r2SCAN+U predicts that monoclinic RbCe$_2$Br$_6$ (space group C2/c) has a ΔH$_f$ of -2.13 eV atom⁻¹.
DFT (r2SCAN) predicts that ZrCuAu (space group P-6m2) has a ΔH$_f$ of -0.39 eV atom⁻¹.
DFT (r2SCAN) gives monoclinic Ca$_2$Pd(PO$_4$)$_2$ (space group C2/m) a ΔH$_f$ of -2.60 eV atom⁻¹.
DFT (r2SCAN) gives orthorhombic Hf$_2$Zn$_3$Ga (space group Fmmm) a ΔH$_f$ of -0.38 eV atom⁻¹.
r2SCAN+U gives Ca2LaCu2GaO7 (space group P1) a ΔH$_f$ of -2.41 eV atom⁻¹.
r2SCAN+U predicts that monoclinic KFe(SO$_5$)(SO$_4$) (space group P2$_1$/m) has a ΔH$_f$ of -1.53 eV atom⁻¹.
DFT (r2SCAN) gives Sr2Mn2Si2C (space group C2/m) a ΔH$_f$ of -0.30 eV atom⁻¹.
DFT (r2SCAN) gives Sc2ZnGa5 (space group Pbam) a ΔH$_f$ of -0.52 eV atom⁻¹.
DFT (r2SCAN) predicts that Zr3Rh4Zn (space group R-3m) has a ΔH$_f$ of -0.80 eV atom⁻¹.
r2SCAN+rVV10 predicts that C12H12N8NiO (space group P-1) has a ΔH$_f$ of 0.01 eV atom⁻¹.
DFT (r2SCAN) gives tetragonal Ti$_2$Ge (space group I4/mcm) a ΔH$_f$ of -0.61 eV atom⁻¹.
DFT (r2SCAN) gives HfZr2P2 (space group P4/mbm) a ΔH$_f$ of -1.30 eV atom⁻¹.
DFT (r2SCAN) predicts that Ba3InTi2O9 (space group P-3m1) has a ΔH$_f$ of -2.96 eV atom⁻¹.
DFT (r2SCAN) gives RbCoH3 (space group P63/mmc) a ΔH$_f$ of -0.22 eV atom⁻¹.
DFT (r2SCAN) gives monoclinic NaZnBe$_2$F$_8$ (space group C2/m) a ΔH$_f$ of -2.85 eV atom⁻¹.
r2SCAN+U predicts that monoclinic V(PO$_4$)Cl (space group C2/c) has a ΔH$_f$ of -2.23 eV atom⁻¹.
r2SCAN+rVV10 predicts that monoclinic C$_5$H$_5$BrN$_2$ (space group P2$_1$/c) has a ΔH$_f$ of -0.04 eV atom⁻¹.
r2SCAN+rVV10 gives orthorhombic KBr·H$_2$O (space group Pmma) a ΔH$_f$ of -1.40 eV atom⁻¹.
DFT (r2SCAN) gives orthorhombic HgPd$_2$PtO$_6$ (space group Cmmm) a ΔH$_f$ of -0.56 eV atom⁻¹.
r2SCAN+rVV10 gives Cs2YPuSe4 (space group P2/m) a ΔH$_f$ of -1.94 eV atom⁻¹.
DFT (r2SCAN) predicts that FeZn2Ga (space group I4/mmm) has a ΔH$_f$ of 0.01 eV atom⁻¹.
DFT (r2SCAN) predicts that hexagonal ScZrS$_3$ (space group P$\bar{6}$c2) has a ΔH$_f$ of -1.95 eV atom⁻¹.
DFT (r2SCAN) predicts that orthorhombic CaAu$_4$Ge (space group Pmma) has a ΔH$_f$ of -0.36 eV atom⁻¹.
DFT (r2SCAN) predicts that rhombohedral Mg$_4$Rh$_3$Ag (space group R$\bar{3}$m) has a ΔH$_f$ of -0.44 eV atom⁻¹.